crystal & space group & theory & result \\
\hline
Ca3MgBr6Cl2 & C2/m & r²SCAN+rVV10 shifted to the HSE06 gap & refractive index at 589 nm (at 25° from c) 1.79; refractive index at 589 nm (along b) 1.81; refractive index at 589 nm (at 22° from a) 1.81 \\
Li5NiCl8 (lithium nickel chloride) & Cmmm & r²SCAN+U shifted to the HSE06 gap & refractive index at 589 nm (along a) 1.35; refractive index at 589 nm (along b) 1.52; refractive index at 589 nm (along c) 1.58 \\
NH4LuP2O7 & P21/c & r²SCAN shifted to the HSE06 gap & refractive index at 589 nm (at 22° from a) 1.57; refractive index at 589 nm (along b) 1.58; refractive index at 589 nm (at 40° from c) 1.59 \\
PbCdS2 (lead cadmium sulfide) & R-3m & r²SCAN shifted to the HSE06 gap & refractive index at 589 nm (across c) 3.64; refractive index at 589 nm (along c) 3.85 \\
Li3TbEr2Se6 & C2/m & r²SCAN shifted to the HSE06 gap & refractive index at 589 nm (perpendicular to the ab plane) 2.53; refractive index at 589 nm (along a) 2.68; refractive index at 589 nm (along b) 2.68 \\
Rb3Tm2SbTe6 & C2/m & r²SCAN+rVV10 shifted to the HSE06 gap & refractive index at 589 nm (perpendicular to the ab plane) 2.88; refractive index at 589 nm (along b) 3.41; refractive index at 589 nm (along a) 3.41 \\
Ag2Cu3F8 (silver copper fluoride) & C2/m & r²SCAN shifted to the HSE06 gap & refractive index at 589 nm (at 39° from c) 1.58; refractive index at 589 nm (along b) 1.68; refractive index at 589 nm (at 45° from a) 1.69 \\
Ag3SeF & P2_1/c & r²SCAN shifted to the HSE06 gap & refractive index at 589 nm (at 11° from a) 2.71; refractive index at 589 nm (at 35° from c) 3.33; refractive index at 589 nm (along b) 3.82 \\